At the RPBE level, a Si dangling bond (backed by three Si, a centre of the Pb family) near the interface of SiO2/Si(001) interface (model 3) (0.9 Å into the Si from interface 1, total charge 0, reaction: Si-H + HCl → Si-Cl + H2) (remark: one path at one site in one model; not checked against measurements) shows an initial-state energy relative to the isolated neutral passivated site and gas-phase HCl of 1.28 eV, a TS energy vs. isolated neutral passivated site + HCl(g) of 2.09 eV, a final-state energy relative to the isolated neutral passivated site and gas-phase HCl of 0.50 eV and a reaction energy ΔEr with non-interacting reactants and non-interacting products of -0.15 eV.